Calculated properties

Crystal  Case  Theory  Remark  Isotropic ¹⁷⁷Hf hyperfine coupling a [MHz]  Axial ¹⁷⁷Hf hyperfine coupling b (A∥ = a + 2b) [MHz]
ferroelectric orthorhombic HfO2  hafnium–oxygen divacancy, charge -3, spin 1/2, on the O site with 3 Hf at a mean 2.10 Å, about C1 symmetry, nucleus: Hf with 6 O at 2.01 to 2.24 Å, 3.5 Å from the atom with the most spin  DD-PBE0 on HSE06 geometries  hardly checked against measurements for such a metal; the electron may be partly the host's own; the orbital term is left out, and may be large; the isotropic part lacks core polarization  151  12.7